optB86b-vdW gives SnPbGe$_{2}$Se$_{3}$S (Cm) (remark: doubtful: it includes the strain energy of another functional's geometry) an energy of mixing from SnPbGe2Se4 and SnPbGe2S4 in the Pm structure of 11.53 meV/atom.

optB86b-vdW predicts that Sn2Pb2Ge4SeS7 (Cm) (remark: doubtful: it includes the strain energy of another functional's geometry) has an energy of mixing from SnPbGe2Se4 and SnPbGe2S4 in the Pm structure of 7.603 meV/atom.